Simulation summary

In₃Al₄As₄Sb₃ (Cm) | r²SCAN0 | calculated max. energy gap near E_F 1.181 eV | calculated HOMO-LUMO gap 1.181 eV
FrCdCl₃ (Pm-3m), indium-on-cadmium substitution (InCd), 1-in-8 replacement | r²SCAN+rVV10 | calculated max. energy gap near E_F 1.973 eV | calculated HOMO-LUMO gap 0.000 eV
NaCuClI (P3m1) | HSE06 | calculated max. energy gap near E_F 3.009 eV | calculated HOMO-LUMO gap 3.009 eV
Ba₂Sr₂Ge₂AsSe₇ (P1), middle dopant pair | PBEsol | calculated max. energy gap near E_F 0.383 eV | calculated HOMO-LUMO gap 0.383 eV
RbNiC₂N₂Br (I4/mmm), neutral vacant nickel site (VNi) (next to 4 N), calculated in a cell of 28 atoms | PBEsol (remark: doubtful: the moment doesn't fit the electron count, so bands are partly filled on this k-mesh) | calculated max. energy gap near E_F 0.565 eV | calculated HOMO-LUMO gap 0.000 eV
AgAlTe₂ (I-42d), iron-on-aluminum substitution (FeAl), 1-in-8 replacement | r2SCAN | calculated max. energy gap near E_F 0.646 eV | calculated HOMO-LUMO gap 0.544 eV [observed: undoped AgAlTe2 (chalcopyrite, I-42d): band gap = 2.27 eV (direct)]
PbSe (P-3m1), neutral Se vacancy, 36-atom cell | HSE06 (remark: doubtful: the cells may differ in a second way, such as a distortion that only some of them made, so their differences needn't come from the stated change) | calculated max. energy gap near E_F 0.273 eV [observed: undoped PbSe (phase not stated): band gap = 0.26 eV (direct, at L point)]
Ba₁₀Sr₅O₁₃Br₂ (C2/m), near pair | HSE06 | calculated max. energy gap near E_F 3.672 eV | calculated HOMO-LUMO gap 0.000 eV